DFT results

| compound | symmetry | method | result |
|---|---|---|---|
| La2YP3 | I4/mmm | r2SCAN+rVV10 | mean Bader basin volume (La) 21.7 Å³; mean Bader basin volume (Y) 16.2 Å³; mean Bader basin volume (P) 32.4 Å³ |
| Zr8CoNi2 | I4/mmm, #139 | r²SCAN | mean Bader basin volume (Zr) 19.3 Å³; mean Bader basin volume (Co) 24.1 Å³; mean Bader basin volume (Ni) 19.1 Å³ |
| Mn(VO)2(PO4)2·4H2O | I4/m, #87 | r2SCAN+U | mean Bader basin volume (Mn) 9.9 Å³; mean Bader basin volume (V) 8.1 Å³; mean Bader basin volume (H) 1.8 Å³; mean Bader basin volume (P) 2.7 Å³; mean Bader basin volume (O) 15.7 Å³ |
| Y3Pd8Ag | R3m, #160 | r²SCAN | mean Bader basin volume (Y) 15.3 Å³; mean Bader basin volume (Pd) 19.0 Å³; mean Bader basin volume (Ag) 20.1 Å³ |
| Rb2Zn3PuF12 | C2/m, #12 | r2SCAN+U | mean Bader basin volume (Rb) 26.8 Å³; mean Bader basin volume (Zn) 8.7 Å³; mean Bader basin volume (Pu) 15.2 Å³; mean Bader basin volume (F) 14.3 Å³ |
| Ba(SeH)F | Amm2, #38 | r²SCAN | mean Bader basin volume (Ba) 26.5 Å³; mean Bader basin volume (H) 7.0 Å³; mean Bader basin volume (Se) 37.3 Å³; mean Bader basin volume (F) 15.2 Å³ |
| cesium trichlorotitanate(III) | C2/m, #12 | r2SCAN+U+rVV10 | mean Bader basin volume (Cs) 36.8 Å³; mean Bader basin volume (Ti) 11.5 Å³; mean Bader basin volume (Cl) 30.3 Å³ |
| C12H19BO4 | P-1, #2 | r2SCAN+rVV10 | mean Bader basin volume (C) 9.4 Å³; mean Bader basin volume (H) 6.1 Å³; mean Bader basin volume (B) 2.0 Å³; mean Bader basin volume (O) 15.9 Å³ |